Compound, Space group, Case, Theory, Remark, Orientationally averaged effective hole mass (harmonic average) [m0]
cubic MgSc2Se4, No. 227, on the lattice of MgSc2S4, r2SCAN, -, 0.405
orthorhombic Al4P2AsSb, No. 25, at 6 GPa, PBEsol, doubtful: the gap is so narrow that the bands may be inverted, 0.350